Computed values

| compound | system | method | remark | result |
|---|---|---|---|---|
| the reaction BH* → B* + H* on Mo(110) precovered with 8.9 Cl per nm² | 1.12 nm² cell | RPBE//rev-vdW-DF2 | not checked against measurements; the surface itself rearranges; the layer rearranges into a higher form than its reference, and a lower one may exist; an adsorbed atom has sunk below the surface | reaction energy E$_{rxn}$, non-interacting separate adsorbates 0.00 eV |
| clean Ru(0001) | reaction C5H14NSi* + H2 → SiMe3(NMe2) + H* at a full inhibitor layer of (dimethylamino)trimethylsilane (bound by SiMe3(NMe2) → SiC5H14N* + ½ H2; 1.9 per nm²), simulation cell cross-section 1.57 nm² | RPBE//r2SCAN+rVV10 | r2SCAN+rVV10 missed its lab check on layers' densities and losses | reaction energy before product desorption, relative to the separated reactants -0.50 eV; ΔE$_{r}$ for non-interacting reactants going to non-interacting products -1.48 eV; energy required to desorb the gaseous product -0.98 eV |
| Rh(CH$_{2}$CHCH$_{2}$)$_{3}$(ads) → Rh(CH$_{2}$CHCH$_{2}$)$_{2}$(CH$_{2}$CHCH)(ads) + H(ads) on the Rh(211) surface | - | r2SCAN+rVV10//rev-vdW-DF2 | this method puts whole depositions too far uphill; the slab's lower magnetic state isn't used | reaction energy E$_{rxn}$, non-interacting separate adsorbates -0.64 eV |
| reaction SiClI2* → SiClI* + I* on Si-terminated ZrSi2(021) (axes c < a < b) | - | rev-vdW-DF2 | not checked against measurements | reaction energy E$_{rxn}$, non-interacting separate adsorbates -0.95 eV |
| amorphous SiO2 with 4.1 OH per nm², carrying the product of O-H* + Mo(PhEt)2 → O-Mo(PhEt)(PhEt·H)* | reaction Mo(PhEt)(PhEt·H)* + H2 → Mo(PhEt·H)(H2)* + PhEt (with the co-reactant's H-H bond parted), simulation cell cross-section 1.45 nm² | HSE06-D3(BJ)//r2SCAN+rVV10 | not checked against measurements; a structure isn't fully relaxed; one patch of a glass that a learned potential made; the precursor's own reaction is doubtful; the slab has a lower form | ΔE$_{r}$ for non-interacting reactants going to non-interacting products 2.21 eV |
| clean W(110) | reaction HfCp2Me2 → Hf(C5H5)2Me* + Me* (HfCp2Me2 = bis(cyclopentadienyl)dimethylhafnium) at a full inhibitor layer of bis(dimethylamino)dimethylsilane (bound by SiMe2(NMe2)2 → SiC4H12N* + C2H6N*; 1.3 per nm²), simulation cell cross-section 1.48 nm² | rev-vdW-DF2//r2SCAN+rVV10 | not checked against measurements; the inhibitors move aside, over an unknown barrier | reaction energy before product desorption, relative to the separated reactants 0.95 eV |